Relaxed structures from a DFT study of interstitial Re in Al6Re (Cmcm)

They can include metastable forms and reference structures, such as a clean host or a free molecule. Learned potentials proposed many of the starting structures, and made any amorphous part.

A periodic cell (Al96Re17), relaxed in r2SCAN:
113
Lattice="0 13.1459 0 -7.59 6.573 -8.9986 -7.59 -6.573 8.9986" pbc="T T T"
Al -7.57 18.806 -8.155
Al -7.552 12.29 -8.09
Al -8.964 14.484 -6.851
Al -8.946 7.936 -6.806
Re -7.576 10.136 -6.763
Al -6.186 7.941 -6.712
Al -6.135 14.511 -6.747
Re -7.593 16.669 -6.75
Al -7.565 5.723 -5.455
Al -7.588 12.24 -5.342
Re -6.123 3.548 -4.648
Al -5.107 6.324 -4.581
Al -8.896 9.77 -4.552
Al -8.945 3.597 -4.456
Al -10.013 6.529 -4.543
Al -6.23 9.933 -4.513
Al -5.12 13.07 -4.537
Al -9.984 13.226 -4.525
Al -7.472 14.568 -4.329
Al -7.512 7.447 -3.654
Al -11.432 10.798 -3.681
Al -3.822 4.132 -3.578
Al -11.472 4.224 -3.633
Al -3.766 10.736 -3.592
Al -5.241 1.955 -2.465
Al -6.209 5.135 -2.47
Al -12.81 1.89 -2.269
Al -10.209 2.204 -2.326
Al -8.968 5.273 -2.28
Re -11.403 6.333 -2.275
Re -3.75 6.319 -2.272
Al -12.735 8.528 -2.285
Al -9.979 8.465 -2.294
Al -5.135 8.467 -2.279
Al -2.414 8.518 -2.269
Re -7.535 9.514 -2.282
Al -9.151 11.371 -2.327
Re -11.264 12.918 -2.26
Re -3.817 12.887 -2.284
Al -2.433 1.949 -2.249
Re -7.688 2.955 -2.176
Al -6.275 11.799 -2.216
Al -8.33 13.666 -2.011
Al -3.69 4.157 -0.953
Al -7.538 7.368 -0.979
Al -11.509 4.225 -0.904
Al -11.428 10.743 -0.926
Al -3.791 10.765 -0.912
Al -2.471 0.043 -0.051
Al -6.173 3.76 -0.102
Al -10.031 -0.028 0.044
Al -12.698 0.053 -0.022
Al -5.135 0.063 -0.045
Al -13.853 3.241 -0.001
Al -1.31 3.304 -0.018
Al -9.014 3.716 -0.039
Al -5.118 6.514 -0.033
Al -2.455 6.549 -0.019
Al -12.699 6.643 -0.018
Al -10.025 6.555 -0.02
Al -13.842 9.828 -0.02
Al -8.89 9.774 -0.016
Al -6.228 9.814 -0.034
Al -1.323 9.853 -0.041
Al -7.506 1.624 0.141
Al -7.55 12.217 0.647
Al -3.782 8.97 0.847
Al -11.344 2.466 0.909
Al -3.818 2.485 0.934
Al -11.307 9.003 0.9
Al -7.592 5.84 1.05
Re -11.362 0.304 2.222
Re -3.765 0.296 2.206
Re -7.554 3.536 2.164
Al -12.744 4.664 2.165
Re -11.339 6.851 2.228
Re -3.789 6.871 2.24
Re -7.547 10.157 2.207
Al -12.659 11.201 2.181
Al -9.955 11.236 2.161
Al -2.432 11.223 2.167
Al -5.154 11.256 2.186
Al -10.01 4.645 2.34
Al -5.128 4.664 2.334
Al -2.391 4.681 2.261
Al -8.954 7.98 2.297
Al -6.187 7.968 2.253
Al -8.97 1.342 2.388
Al -6.154 1.33 2.389
Al -7.57 -0.848 3.509
Al -11.383 2.406 3.607
Al -3.756 2.384 3.607
Al -11.519 9.001 3.575
Al -3.743 9.037 3.551
Al -7.556 5.605 3.694
Al -6.265 -3.251 4.46
Al -8.941 -3.246 4.467
Al -10.061 -0.037 4.484
Al -5.099 0.009 4.482
Al -8.907 3.276 4.481
Al -6.238 3.263 4.478
Al -10.056 6.605 4.491
Al -5.088 6.618 4.498
Al -7.592 7.501 5.341
Al -7.579 0.885 5.354
Re -7.562 -3.545 6.724
Al -8.942 -1.354 6.704
Al -6.244 -1.316 6.732
Re -7.569 3.023 6.718
Al -8.953 5.229 6.705
Al -6.194 5.249 6.718
Al -7.597 -5.701 8.048
Al -7.593 0.874 8.056

A periodic cell (Al96Re17), relaxed in r2SCAN:
113
Lattice="0 13.1459 0 -7.59 6.573 -8.9986 -7.59 -6.573 8.9986" pbc="T T T"
Al -7.605 12.28 -8.085
Al -7.632 18.883 -8.06
Al -6.23 14.494 -6.907
Al -6.234 7.966 -6.817
Al -8.98 14.529 -6.752
Re -7.589 16.723 -6.758
Al -8.97 7.972 -6.653
Re -7.578 10.177 -6.695
Al -7.503 5.717 -5.381
Al -7.516 12.369 -5.41
Al -6.322 16.28 -4.602
Al -8.918 3.337 -4.476
Al -10.049 6.515 -4.478
Al -6.237 9.76 -4.455
Al -10.042 13.128 -4.483
Al -5.21 7.111 -4.403
Al -8.899 9.948 -4.444
Al -5.09 13.619 -4.422
Al -3.813 10.894 -3.676
Al -11.399 4.172 -3.575
Al -7.709 7.463 -3.553
Al -11.379 10.734 -3.522
Al -7.672 13.965 -3.453
Re -4.192 3.054 -3.328
Al -6.052 5.087 -2.496
Re -3.774 6.273 -2.306
Al -6.2 11.818 -2.291
Al -12.734 1.944 -2.221
Al -10.007 1.961 -2.223
Re -7.542 3.011 -2.227
Al -8.891 5.227 -2.237
Re -11.375 6.305 -2.229
Al -12.734 8.518 -2.176
Al -10.016 8.515 -2.21
Re -7.578 9.596 -2.194
Al -8.953 11.788 -2.17
Re -11.383 12.894 -2.221
Re -3.785 12.959 -2.225
Al -2.294 1.938 -2.075
Al -2.442 8.55 -2.144
Al -5.149 8.516 -2.05
Al -5.33 1.742 -1.598
Al -3.765 4.099 -0.983
Al -3.765 10.749 -0.954
Al -11.364 4.16 -0.9
Al -7.544 7.401 -0.909
Al -11.376 10.828 -0.795
Al -7.681 0.957 -0.721
Al -12.724 0.018 0.019
Al -10.072 0.035 0.027
Al -13.821 3.326 0.044
Al -8.922 3.358 0.02
Al -5.128 6.403 0
Al -12.718 6.476 0
Al -10.017 6.507 0.003
Al -2.484 6.55 -0.008
Al -8.883 9.756 0.015
Al -13.878 9.86 -0.034
Al -1.347 9.901 0.021
Al -2.473 0.061 0.056
Al -1.309 3.307 0.063
Al -6.275 3.539 0.07
Al -6.25 10.019 0.057
Al -5.139 12.934 0.134
Al -11.399 8.814 0.669
Al -11.377 2.369 0.881
Al -3.854 2.405 0.94
Al -3.834 8.994 0.899
Al -7.595 5.777 1.036
Al -7.615 12.258 0.99
Al -12.786 11.193 1.976
Al -10.026 11.172 1.966
Al -8.947 1.389 2.183
Re -11.383 6.817 2.22
Re -3.796 0.279 2.311
Al -6.212 1.371 2.285
Re -7.586 3.577 2.29
Al -12.757 4.665 2.291
Al -9.997 4.661 2.314
Al -2.416 4.665 2.29
Re -3.796 6.862 2.257
Al -8.963 7.909 2.259
Al -6.213 7.958 2.285
Re -7.647 10.128 2.329
Al -2.429 11.229 2.274
Re -11.388 0.24 2.351
Al -5.156 4.666 2.361
Al -5.185 11.214 2.393
Al -11.365 9.051 3.303
Al -11.374 2.539 3.511
Al -3.772 2.43 3.636
Al -3.786 8.992 3.611
Al -7.706 -0.881 3.684
Al -7.591 5.657 3.715
Al -11.378 -1.552 4.294
Al -6.301 -3.278 4.544
Al -5.121 0.003 4.53
Al -8.943 3.239 4.536
Al -6.254 3.285 4.539
Al -5.112 6.603 4.524
Al -10.08 6.679 4.503
Al -9.066 -3.344 4.649
Al -9.951 0.507 4.593
Al -7.572 7.49 5.428
Al -7.473 0.895 5.464
Al -8.98 -1.391 6.703
Al -6.217 5.237 6.736
Al -8.964 5.259 6.721
Re -7.518 -3.545 6.807
Al -6.219 -1.329 6.778
Re -7.588 3.043 6.78
Al -7.546 -5.679 8.127
Al -7.604 0.892 8.121

A periodic cell (Al96Re17), relaxed in r2SCAN:
113
Lattice="0 13.1459 0 -7.59 6.573 -8.9986 -7.59 -6.573 8.9986" pbc="T T T"
Al -7.57 12.275 -8.13
Al -7.538 18.891 -8.056
Al -9.277 8.22 -6.981
Al -6.273 7.931 -6.788
Re -7.594 10.156 -6.78
Al -8.893 14.534 -6.762
Re -7.523 16.717 -6.751
Al -6.166 14.52 -6.737
Al -7.466 5.723 -5.421
Al -7.56 12.28 -5.435
Al -9.933 6.23 -4.554
Al -8.879 3.338 -4.503
Al -6.217 3.326 -4.493
Al -5.102 6.741 -4.519
Al -8.906 9.876 -4.527
Al -6.238 9.864 -4.549
Al -5.079 13.087 -4.514
Al -10.001 13.195 -4.516
Al -3.714 4.445 -3.94
Al -11.342 10.841 -3.809
Al -7.591 7.439 -3.579
Al -3.735 10.733 -3.6
Al -7.546 14.041 -3.641
Al -11.311 4.046 -3.424
Al -2.297 1.955 -2.373
Al -5.143 1.946 -2.337
Re -7.562 3.005 -2.265
Al -6.167 5.23 -2.311
Re -11.328 6.349 -2.309
Re -3.744 6.36 -2.296
Al -5.124 8.541 -2.287
Re -7.533 9.604 -2.27
Al -8.928 11.777 -2.325
Al -6.171 11.804 -2.277
Re -11.34 12.873 -2.253
Al -12.699 1.927 -2.181
Al -9.961 1.909 -2.216
Al -8.901 5.22 -2.156
Al -12.734 8.549 -2.169
Al -2.372 8.542 -2.232
Al -9.934 8.552 -2.194
Re -3.739 12.885 -2.243
Al -3.74 4.269 -1.055
Al -7.604 0.798 -0.983
Al -11.34 10.687 -0.997
Al -7.539 7.482 -0.902
Al -3.793 10.736 -0.947
Al -11.328 4.32 -0.752
Re -3.639 2.03 -0.221
Al -6.106 3.044 -0.062
Al -1.35 3.293 -0.099
Al -13.845 3.307 -0.001
Al -8.812 3.288 -0.005
Al -2.411 6.594 -0.036
Al -12.677 6.67 -0.01
Al -9.999 6.652 -0.01
Al -5.069 6.692 -0.04
Al -6.23 9.846 -0.013
Al -13.799 9.897 0.008
Al -8.885 9.915 -0.009
Al -1.275 9.938 -0.01
Al -2.405 12.942 0.049
Al -12.676 13.091 0.002
Al -10.016 13.055 -0.005
Al -5.155 13.112 0.043
Al -11.353 2.345 0.777
Al -7.531 5.649 0.834
Al -3.732 9.035 0.899
Al -11.335 9.055 0.968
Al -7.578 12.304 0.982
Al -4.47 2.712 2.017
Re -11.345 0.298 2.235
Al -8.974 1.413 2.17
Re -7.422 3.521 2.224
Al -9.945 4.64 2.185
Al -2.463 4.645 2.233
Al -12.73 4.671 2.175
Re -11.336 6.861 2.239
Re -3.712 6.917 2.214
Al -8.912 7.921 2.223
Re -7.57 10.115 2.235
Al -5.148 11.191 2.17
Al -2.384 11.207 2.219
Re -3.82 0.255 2.312
Al -6.169 7.953 2.267
Al -12.692 11.223 2.295
Al -9.996 11.209 2.316
Al -5.294 5.03 2.418
Al -6.365 1.101 2.564
Al -11.378 2.508 3.47
Al -7.626 5.675 3.6
Al -3.734 9.05 3.565
Al -7.684 -0.99 3.717
Al -11.352 8.898 3.732
Al -6.169 -3.264 4.489
Al -5.126 -0.441 4.485
Al -9.992 0.236 4.491
Al -3.759 1.8 4.455
Al -8.866 3.23 4.457
Al -6.176 3.306 4.521
Al -10.017 6.559 4.488
Al -5.072 6.705 4.529
Al -8.856 9.793 4.483
Al -7.459 0.907 5.379
Al -7.504 7.459 5.396
Al -8.9 -1.328 6.611
Re -7.487 -3.545 6.72
Re -7.556 3.041 6.747
Al -8.91 5.233 6.696
Al -6.157 5.214 6.712
Al -6.172 -1.331 6.843
Al -7.558 -5.694 8.069
Al -7.553 0.908 8.087

A periodic cell (Al96Re17), relaxed in r2SCAN:
113
Lattice="0 13.1459 0 -7.59 6.573 -8.9986 -7.59 -6.573 8.9986" pbc="T T T"
Al -7.555 18.227 -8.958
Al -7.527 12.334 -8.064
Al -9.088 8.315 -6.916
Re -7.614 16.685 -6.813
Al -6.256 7.928 -6.73
Re -7.505 10.2 -6.713
Al -8.941 14.474 -6.669
Al -6.177 14.491 -6.719
Al -8.264 5.995 -6.52
Al -7.525 12.319 -5.398
Al -6.204 9.878 -4.463
Al -8.863 9.976 -4.46
Al -10.024 13.129 -4.486
Al -5.069 13.223 -4.489
Al -6.2 16.225 -4.549
Al -8.948 16.396 -4.543
Al -9.9 6.33 -4.439
Al -5.142 6.576 -4.402
Re -7.432 5.313 -4.283
Al -3.762 4.163 -3.57
Al -11.333 10.766 -3.598
Al -3.757 10.765 -3.588
Al -7.587 14.019 -3.551
Al -11.398 4.081 -3.516
Al -7.532 7.555 -3.45
Re -7.532 3.024 -2.258
Al -12.695 8.503 -2.344
Al -2.375 8.525 -2.344
Al -6.165 11.825 -2.266
Al -12.721 1.915 -2.174
Al -9.965 1.942 -2.221
Al -5.114 1.944 -2.197
Al -2.36 1.924 -2.213
Al -8.936 5.231 -2.165
Re -11.355 6.289 -2.235
Re -3.691 6.312 -2.221
Al -9.96 8.514 -2.192
Re -7.537 9.644 -2.204
Al -8.917 11.824 -2.21
Re -11.327 12.887 -2.228
Re -3.76 12.898 -2.248
Al -6.092 5.24 -2.129
Al -5.104 8.528 -2.114
Al -7.528 0.872 -0.899
Al -11.338 4.179 -0.858
Al -3.707 4.169 -0.898
Al -11.383 10.721 -0.921
Al -3.662 10.763 -0.88
Al -7.507 7.722 -0.569
Al -12.7 0.013 0.028
Al -10.031 0.004 0.049
Al -2.379 0.018 -0.023
Al -8.872 3.226 0.014
Al -13.795 3.335 0.017
Al -6.221 3.273 0.011
Al -1.275 3.416 -0.029
Al -5.059 6.501 0.016
Al -12.672 6.621 0.003
Al -10.011 6.612 -0.007
Al -2.372 6.593 0.01
Al -1.33 9.412 0.015
Al -8.894 10.019 0.019
Al -6.196 10.089 0.008
Al -5.069 13.086 0.042
Al -13.726 9.513 0.055
Al -7.556 5.612 0.771
Al -3.888 8.865 0.781
Al -11.354 2.417 0.935
Al -3.83 2.388 0.899
Al -11.26 9.007 0.922
Al -7.581 12.363 1.027
Al -2.569 10.957 1.933
Al -9.959 4.657 2.237
Al -2.372 4.663 2.233
Al -8.894 7.934 2.204
Al -6.2 7.92 2.182
Re -3.625 0.232 2.274
Re -11.387 0.294 2.28
Al -8.933 1.381 2.322
Al -6.148 1.351 2.313
Re -7.539 3.572 2.26
Al -5.115 4.632 2.277
Al -12.686 4.672 2.263
Re -3.774 6.826 2.265
Re -11.316 6.854 2.252
Re -7.548 10.155 2.265
Al -10.066 11.214 2.288
Al -5.178 11.269 2.328
Al -13.068 -1.644 2.478
Al -7.539 5.765 3.533
Al -3.781 9.015 3.516
Al -11.363 2.412 3.63
Al -11.331 9.028 3.556
Al -7.557 -0.943 3.72
Al -3.735 2.358 3.667
Al -10.048 0.018 4.5
Al -5.016 -0.003 4.503
Al -8.88 3.38 4.509
Al -6.202 3.362 4.51
Al -10.003 6.609 4.491
Al -5.088 6.627 4.508
Al -8.879 9.803 4.498
Al -6.219 9.766 4.505
Al -7.531 1.03 5.252
Al -7.543 7.399 5.496
Al -8.902 -1.363 6.681
Al -6.165 -1.38 6.716
Al -8.938 5.26 6.665
Al -6.138 5.263 6.693
Re -7.543 -3.562 6.752
Re -7.532 3.06 6.808
Al -7.513 0.757 7.923
Al -7.544 -5.595 8.308

A periodic cell (Al96Re17), relaxed in r2SCAN:
113
Lattice="0 13.1459 0 -7.59 6.573 -8.9986 -7.59 -6.573 8.9986" pbc="T T T"
Al -7.681 18.733 -8.192
Al -7.686 12.39 -8.008
Re -7.615 16.697 -6.762
Re -7.568 10.158 -6.749
Al -8.991 14.532 -6.692
Al -6.224 14.519 -6.748
Al -8.944 7.91 -6.642
Al -6.244 8.014 -5.766
Al -7.655 5.684 -5.417
Al -7.638 12.301 -5.388
Al -8.935 3.301 -4.502
Al -6.266 3.409 -4.479
Al -10.063 6.536 -4.499
Al -8.904 9.829 -4.487
Al -5.15 13.084 -4.502
Al -10.069 13.168 -4.509
Al -5.105 6.207 -4.439
Al -6.247 10.165 -4.373
Al -11.424 4.158 -3.621
Al -11.397 10.758 -3.644
Al -7.587 14.06 -3.609
Al -3.726 4.059 -3.503
Al -7.584 7.424 -3.526
Al -3.765 10.732 -3.513
Al -2.371 1.847 -2.291
Al -10.071 1.947 -2.297
Al -5.184 1.941 -2.263
Al -8.966 5.223 -2.286
Re -11.402 6.311 -2.293
Al -12.779 8.495 -2.277
Al -10.028 8.496 -2.263
Al -5.184 8.486 -2.263
Al -2.45 8.493 -2.294
Al -8.974 11.797 -2.265
Re -11.359 12.859 -2.28
Re -7.614 3.013 -2.238
Al -6.235 5.187 -2.162
Re -3.792 6.266 -2.237
Re -7.611 9.597 -2.215
Re -3.856 12.883 -2.243
Al -12.903 1.809 -2.072
Al -6.248 11.82 -2.145
Al -11.331 4.167 -0.974
Al -11.415 10.688 -0.985
Al -7.639 0.876 -0.923
Al -3.72 4.139 -0.87
Al -7.61 7.476 -0.859
Al -3.777 10.793 -0.832
Al -13.875 3.899 -0.182
Al -12.775 12.926 -0.124
Al -10.129 0.073 -0.004
Al -5.126 0.058 0.013
Al -2.434 0.141 -0.042
Al -1.237 2.992 -0.008
Al -8.955 3.243 0.003
Al -6.273 3.266 0.005
Al -12.757 6.534 -0.018
Al -5.13 6.544 0.006
Al -10.089 6.59 -0.021
Al -2.47 6.727 -0.018
Al -1.355 9.684 -0.008
Al -13.878 9.792 -0.033
Al -8.954 9.881 -0.005
Al -6.276 9.88 -0.003
Al -14.191 1.621 0.881
Al -11.512 2.486 0.903
Al -7.615 5.686 0.884
Al -11.408 8.985 0.871
Al -3.845 8.973 0.889
Al -7.634 12.319 0.915
Al -3.828 2.453 0.961
Re -11.554 0.327 2.226
Re -3.773 0.286 2.228
Al -9.042 1.376 2.238
Al -6.259 1.364 2.24
Re -7.626 3.572 2.24
Al -2.421 4.638 2.24
Al -10.038 4.672 2.21
Re -3.819 6.843 2.245
Re -11.393 6.876 2.246
Al -8.984 7.947 2.236
Al -6.248 7.937 2.219
Re -7.618 10.16 2.216
Al -12.813 11.203 2.161
Al -2.447 11.201 2.181
Al -10.066 11.286 2.237
Al -5.194 11.251 2.243
Al -12.77 4.718 2.268
Al -5.188 4.652 2.256
Al -11.428 9.028 3.549
Al -7.612 -0.894 3.608
Al -3.781 2.397 3.615
Al -11.381 2.466 3.61
Al -7.607 5.711 3.567
Al -3.792 9.009 3.551
Al -5.125 0.063 4.442
Al -10.104 0.029 4.468
Al -8.936 3.343 4.49
Al -6.279 3.285 4.479
Al -10.083 6.589 4.499
Al -5.136 6.624 4.499
Al -8.929 9.838 4.455
Al -6.266 9.802 4.463
Al -7.636 0.933 5.313
Al -7.607 7.455 5.344
Al -6.253 -1.291 6.505
Re -7.6 -3.504 6.681
Re -7.614 2.995 6.709
Al -6.302 5.266 6.708
Al -8.963 -1.341 6.754
Al -8.985 5.222 6.872
Re -7.686 7.219 7.945
Al -7.564 0.829 8.006

A periodic cell (Al96Re17), relaxed in r2SCAN:
113
Lattice="0 13.1459 0 -7.59 6.573 -8.9986 -7.59 -6.573 8.9986" pbc="T T T"
Al -7.559 18.779 -8.159
Al -7.605 12.291 -8.007
Al -8.939 7.907 -6.767
Re -7.598 10.101 -6.755
Al -9.002 14.546 -6.818
Re -7.449 16.654 -6.764
Al -6.196 7.939 -6.724
Al -6.394 14.232 -6.423
Al -7.654 5.664 -5.39
Al -7.712 12.141 -5.271
Al -6.203 3.294 -4.467
Al -10.045 6.548 -4.501
Al -5.099 6.692 -4.461
Al -8.883 9.777 -4.506
Al -6.196 9.869 -4.5
Al -5.154 12.688 -4.505
Al -10.019 13.365 -4.499
Al -8.893 16.363 -4.532
Al -11.331 10.999 -3.924
Al -3.779 4.254 -3.8
Al -11.353 4.148 -3.592
Al -7.532 7.445 -3.593
Al -7.486 14.039 -3.61
Al -3.747 10.605 -3.414
Al -9.915 8.515 -2.36
Al -8.928 11.804 -2.377
Al -12.742 1.954 -2.28
Al -8.938 5.22 -2.293
Al -6.184 5.2 -2.277
Al -12.76 8.506 -2.324
Re -7.515 9.588 -2.269
Re -11.361 12.92 -2.287
Re -3.766 12.909 -2.3
Al -9.989 1.956 -2.224
Al -5.171 1.962 -2.157
Al -2.372 1.966 -2.184
Re -7.584 3.028 -2.242
Re -11.357 6.3 -2.233
Re -3.777 6.287 -2.244
Al -5.136 8.486 -2.173
Al -2.398 8.469 -2.208
Al -6.199 11.801 -2.146
Al -3.777 4.102 -0.988
Al -11.356 10.831 -1.042
Al -7.581 0.895 -0.902
Al -11.411 4.15 -0.938
Al -7.585 7.438 -0.921
Al -3.765 10.879 -0.744
Re -11.256 8.591 -0.206
Al -13.723 9.607 -0.052
Al -8.966 9.852 -0.089
Al -12.687 0.105 -0.031
Al -5.114 0.083 -0.001
Al -2.437 0.065 -0.002
Al -13.848 3.259 -0.005
Al -6.237 3.312 0.017
Al -1.323 3.33 0
Al -8.893 3.352 -0.001
Al -5.113 6.505 0.011
Al -2.453 6.469 0.004
Al -1.25 9.846 0.005
Al -6.282 9.867 0.008
Al -10.028 13.154 -0.027
Al -10.023 6.356 0.058
Al -12.772 6.527 0.053
Al -3.791 8.906 0.788
Al -11.35 2.449 0.907
Al -7.597 12.261 0.878
Al -3.773 2.468 0.976
Al -7.566 5.731 0.952
Al -9.303 8.205 2.028
Al -12.09 9.271 2.031
Re -11.329 0.331 2.222
Re -3.773 0.275 2.248
Al -8.92 1.375 2.245
Al -12.766 4.604 2.179
Al -10.002 4.621 2.228
Re -3.782 6.858 2.244
Al -6.3 7.917 2.22
Re -7.621 10.143 2.228
Al -10.081 11.204 2.239
Al -5.167 11.23 2.186
Al -2.382 11.2 2.195
Al -6.194 1.361 2.271
Re -7.55 3.558 2.257
Al -5.129 4.638 2.304
Al -2.434 4.623 2.326
Re -11.438 6.815 2.323
Al -12.912 -1.555 2.424
Al -3.815 9.067 3.481
Al -7.589 -0.88 3.573
Al -11.351 2.464 3.573
Al -7.494 5.711 3.586
Al -3.79 2.314 3.737
Al -5.106 -0.071 4.494
Al -10.029 0.038 4.491
Al -8.906 3.325 4.505
Al -6.245 3.315 4.515
Al -9.96 6.215 4.454
Al -5.129 6.723 4.489
Al -11.379 8.357 4.468
Al -8.934 9.863 4.48
Al -6.265 9.852 4.459
Al -7.572 0.883 5.366
Al -7.617 7.424 5.43
Re -7.562 -3.556 6.737
Al -8.955 -1.381 6.682
Al -6.199 -1.355 6.73
Re -7.589 2.992 6.742
Al -6.194 5.217 6.7
Al -8.929 5.207 6.852
Al -7.631 0.784 8.024
Al -7.567 -5.677 8.107

A periodic cell (Al96Re17), relaxed in r2SCAN:
113
Lattice="0 13.1459 0 -7.59 6.573 -8.9986 -7.59 -6.573 8.9986" pbc="T T T"
Al -7.592 18.743 -8.268
Al -7.592 12.388 -7.903
Re -7.593 10.094 -6.789
Al -8.984 7.893 -6.683
Al -6.201 7.893 -6.682
Al -8.958 14.514 -6.675
Al -6.227 14.514 -6.675
Re -7.592 16.71 -6.721
Al -7.592 5.754 -5.467
Al -7.592 12.119 -5.224
Al -8.923 3.363 -4.477
Al -6.261 3.362 -4.477
Al -10.046 6.552 -4.48
Al -5.138 6.551 -4.48
Al -8.933 9.773 -4.496
Al -6.252 9.773 -4.496
Al -10.127 13.155 -4.487
Al -5.058 13.156 -4.487
Al -7.592 14.107 -3.715
Al -11.42 10.778 -3.64
Al -3.763 10.78 -3.643
Al -11.364 4.132 -3.534
Al -3.82 4.132 -3.534
Al -7.592 7.383 -3.497
Al -10.018 1.909 -2.287
Al -5.165 1.91 -2.286
Re -7.592 9.586 -2.253
Al -8.982 11.792 -2.329
Al -6.202 11.792 -2.33
Re -11.445 12.888 -2.256
Re -3.74 12.888 -2.256
Re -7.592 2.999 -2.231
Al -8.941 5.224 -2.191
Al -6.243 5.224 -2.191
Re -11.363 6.304 -2.237
Re -3.821 6.304 -2.237
Al -12.748 8.483 -2.216
Al -10.015 8.507 -2.241
Al -5.17 8.507 -2.242
Al -2.436 8.483 -2.217
Al -12.764 1.986 -2.074
Al -2.417 1.983 -2.076
Al -7.592 0.776 -1.02
Al -11.294 4.17 -0.875
Al -3.89 4.169 -0.875
Al -11.35 10.746 -0.912
Al -3.834 10.744 -0.914
Al -7.592 7.58 -0.712
Al -12.746 -0.012 0.023
Al -10.066 0.033 -0.021
Al -5.119 0.031 -0.021
Al -2.439 -0.013 0.024
Al -8.953 3.066 0.019
Al -6.232 3.067 0.019
Al -13.797 3.67 -0.014
Al -1.388 3.67 -0.014
Al -12.74 6.514 0.02
Al -10.078 6.541 -0.001
Al -5.107 6.541 -0.001
Al -2.445 6.515 0.02
Al -13.852 9.797 0.035
Al -1.333 9.797 0.035
Al -8.919 9.939 -0.014
Al -6.265 9.94 -0.015
Al -7.593 5.369 0.499
Al -11.467 2.401 0.913
Al -3.718 2.4 0.912
Al -11.419 8.967 0.869
Al -3.766 8.968 0.87
Al -7.593 12.306 0.929
Al -9.043 7.919 2.02
Al -6.143 7.919 2.02
Re -7.592 3.52 2.239
Al -10.022 4.633 2.183
Al -5.163 4.633 2.183
Al -12.776 11.239 2.224
Al -10.017 11.228 2.22
Al -5.168 11.228 2.221
Al -2.409 11.239 2.225
Re -11.382 0.264 2.261
Re -3.804 0.264 2.261
Al -8.972 1.332 2.271
Al -6.213 1.332 2.27
Re -11.421 6.855 2.251
Re -3.764 6.855 2.25
Re -7.593 10.146 2.26
Al -12.749 4.639 2.367
Al -2.436 4.64 2.366
Al -7.592 5.649 3.403
Al -11.419 9.053 3.531
Al -3.765 9.053 3.531
Al -7.592 -0.862 3.568
Al -11.381 2.392 3.613
Al -3.804 2.393 3.611
Re -7.593 7.942 4.06
Al -10.068 -0.026 4.509
Al -5.117 -0.025 4.509
Al -8.915 3.215 4.498
Al -6.27 3.215 4.497
Al -9.921 6.832 4.513
Al -5.262 6.832 4.512
Al -8.979 -3.13 4.57
Al -6.206 -3.13 4.57
Al -7.592 0.833 5.425
Al -7.586 7.135 6.351
Al -8.974 -1.325 6.722
Al -6.211 -1.325 6.722
Re -7.592 -3.533 6.795
Re -7.592 2.947 6.751
Al -9.019 5.043 6.911
Al -6.163 5.04 6.912
Al -7.592 0.817 8.097
Al -7.593 -5.111 8.908

A periodic cell (Al96Re17), relaxed in r2SCAN:
113
Lattice="0 13.1459 0 -7.59 6.573 -8.9986 -7.59 -6.573 8.9986" pbc="T T T"
Al -7.592 12.158 -8.213
Al -7.593 18.877 -8.013
Al -8.985 7.889 -6.796
Al -6.206 7.889 -6.798
Al -8.94 14.509 -6.758
Al -6.246 14.5 -6.782
Re -7.595 10.085 -6.696
Re -7.592 16.703 -6.737
Al -7.594 12.359 -5.544
Al -7.588 5.593 -5.195
Al -10.038 6.557 -4.511
Al -5.16 6.578 -4.502
Al -8.98 10.216 -4.46
Al -6.208 10.222 -4.473
Al -10.032 13.047 -4.486
Al -5.157 13.063 -4.493
Al -8.919 16.41 -4.48
Al -6.274 16.359 -4.504
Al -7.611 8.016 -4.383
Al -3.735 4.176 -3.571
Al -11.456 10.709 -3.573
Al -3.704 10.751 -3.612
Al -7.598 13.995 -3.602
Al -11.41 4.152 -3.537
Al -5.084 8.62 -2.451
Al -6.097 4.963 -2.42
Al -8.978 5.144 -2.388
Al -9.951 8.472 -2.383
Al -10.045 1.902 -2.296
Al -5.146 1.908 -2.306
Al -12.75 8.494 -2.269
Al -2.388 8.478 -2.255
Re -7.571 9.574 -2.256
Al -12.773 1.906 -2.242
Al -2.409 1.914 -2.247
Re -7.608 2.961 -2.182
Re -11.345 6.305 -2.234
Re -3.865 6.322 -2.225
Al -8.971 11.78 -2.174
Al -6.2 11.783 -2.181
Re -11.403 12.856 -2.241
Re -3.775 12.868 -2.246
Al -7.27 7.138 -1.829
Al -7.589 0.766 -0.959
Al -11.377 10.689 -0.926
Al -3.792 10.703 -0.931
Al -11.315 4.217 -0.813
Al -3.829 4.213 -0.817
Al -10.063 0.035 0.014
Al -5.12 0.041 0.009
Al -8.973 2.979 0.047
Al -6.212 2.987 0.042
Al -13.849 3.233 -0.002
Al -1.33 3.231 -0.003
Al -12.68 6.574 -0.015
Al -2.493 6.584 -0.01
Al -9.968 6.777 0.014
Al -8.955 9.846 -0.018
Al -6.215 9.84 -0.014
Al -13.86 9.926 -0.009
Al -1.319 9.922 -0.007
Al -12.724 13.081 0.008
Al -2.458 13.091 0.005
Al -5.192 6.782 0.06
Al -7.607 5.238 0.285
Re -7.591 7.717 0.557
Al -11.447 2.368 0.902
Al -3.744 2.373 0.907
Al -7.588 12.249 0.93
Al -11.499 9.049 0.999
Al -3.682 9.055 1
Re -7.592 3.533 2.215
Al -12.762 4.621 2.163
Al -10.032 4.627 2.162
Al -5.151 4.626 2.166
Al -2.421 4.624 2.161
Re -11.386 0.251 2.267
Re -3.802 0.253 2.264
Al -8.97 1.337 2.326
Al -6.215 1.338 2.33
Re -11.472 6.847 2.253
Re -3.71 6.85 2.263
Re -7.593 10.144 2.271
Al -12.784 11.233 2.31
Al -10.026 11.203 2.274
Al -5.159 11.203 2.267
Al -2.4 11.234 2.299
Al -9.199 8.093 2.423
Al -5.994 8.088 2.434
Al -7.596 5.948 2.97
Al -7.599 -0.858 3.594
Al -11.415 2.404 3.602
Al -3.773 2.406 3.6
Al -11.467 8.925 3.698
Al -3.72 8.937 3.697
Al -8.914 -3.245 4.535
Al -6.259 -3.233 4.537
Al -10.072 -0.016 4.538
Al -5.113 -0.044 4.533
Al -8.9 3.327 4.464
Al -6.28 3.351 4.468
Al -10.057 6.513 4.461
Al -5.122 6.482 4.465
Al -7.585 7.419 5.275
Al -7.58 0.853 5.436
Re -7.588 3.015 6.731
Re -7.59 -3.587 6.751
Al -8.971 -1.357 6.821
Al -6.211 -1.368 6.827
Al -8.942 5.218 6.766
Al -6.234 5.213 6.768
Al -7.59 -5.748 8.05
Al -7.582 0.914 8.14
